DFT results

Q: What does PBEsol give for CdSn3Se4 (space group P4/mmm) (under +4.5% shear between [100] and [001])?
A: The density of states within about 0.2 eV of the Fermi level is 0.124 states/eV per atom, the energy relative to the unstrained cell is 2.405 meV/atom and the shear stress is 0.680 GPa.

Task: estimate the AM05 result for CsCl-type YZn.
Answer: density of states within about 0.2 eV of the Fermi level 1.135 states/eV per atom and mean Fermi velocity 2.935 10⁵ m/s

Task: estimate the WC result for WNi4Cu (space group F-43m).
Answer: density of states within about 0.2 eV of the Fermi level 0.937 states/eV per atom

Q: What does rMS-RPBEl give for Sc5Co4Ni (space group P4/mmm) (+2.4% uniaxial deformation along [100])?
A: The density of states within about 0.2 eV of the Fermi level is 0.440 states/eV per atom, the spin polarisation near the Fermi level is 26.70 % and the largest spin moment on one atom is 1.027 μB.

Q: What does r2SCAN+SOC give for ScAgCuIn (space group F-43m) (under biaxial strain of +1% in the (001) plane)?
A: The density of states within about 0.2 eV of the Fermi level is 0.360 states/eV per atom, the mean Fermi velocity is 6.176 10⁵ m/s, the energy relative to the unstrained cell is 0.898 meV/atom and the mean in-plane stress, positive in tension is 0.777 GPa.

Task: estimate the PBEsol result for In2GaAsBi2 (space group Imm2).
Answer: density of states within about 0.2 eV of the Fermi level 0.117 states/eV per atom, shear modulus (Hill average) 18.37 GPa, Young's modulus (Hill average) 48.18 GPa, Poisson's ratio (Hill average) 0.312, longitudinal speed of sound in a polycrystal 3.143 km/s and transverse speed of sound in a polycrystal 1.644 km/s

Task: estimate the r2SCAN result for Pb2Hg2SeTe3 (space group R-3m) (remark: doubtful).
Answer: density of states within about 0.2 eV of the Fermi level 0.222 states/eV per atom

Task: estimate the HSE06 result for Zr2WTa3 (space group R-3m).
Answer: density of states within about 0.2 eV of the Fermi level 1.077 states/eV per atom, shear modulus (Hill average) 46.85 GPa, Young's modulus (Hill average) 129.0 GPa, elastic constant C11 234.5 GPa, elastic constant C12 138.1 GPa and elastic constant C13 132.3 GPa

Q: What does mBEEF give for PdIn (space group Pm-3m) (+0.8% uniaxial deformation along [110])?
A: The density of states within about 0.2 eV of the Fermi level is 0.307 states/eV per atom, the mean Fermi velocity is 11.20 10⁵ m/s, the energy relative to the unstrained cell is 0.234 meV/atom and the uniaxial stress, positive in tension is 0.802 GPa.

Task: estimate the TPSS result for Ag2RhCu (space group P4mm) (lattice fixed to that of Ir2RhCu).
Answer: density of states within about 0.2 eV of the Fermi level 0.919 states/eV per atom and mean Fermi velocity 3.294 10⁵ m/s

Q: What does HSE06 give for Pt2CuAl (space group P4/mmm)?
A: The density of states within about 0.2 eV of the Fermi level is 0.158 states/eV per atom and the mean Fermi velocity is 7.801 10⁵ m/s.

Task: estimate the rVV10 result for Pt3SSe2Te3 (space group P3m1) (+2% uniaxial deformation along [1-100]) (remark: doubtful).
Answer: density of states within about 0.2 eV of the Fermi level 0.357 states/eV per atom

Q: What does LAK give for Ca2CdIn (space group P4/mmm)?
A: The density of states within about 0.2 eV of the Fermi level is 0.497 states/eV per atom and the mean Fermi velocity is 6.638 10⁵ m/s.

Task: estimate the r2SCAN result for MgLaAl2 (space group P4/mmm).
Answer: density of states within about 0.2 eV of the Fermi level 0.385 states/eV per atom

Q: What does LDA give for Ca3Al4Zn2 (space group P-62m) (remark: doubtful)?
A: The density of states within about 0.2 eV of the Fermi level is 0.495 states/eV per atom.

Task: estimate the PBEsol result for ZnNbF6 (space group P312) (pressure: 15 GPa).
Answer: density of states within about 0.2 eV of the Fermi level 1.131 states/eV per atom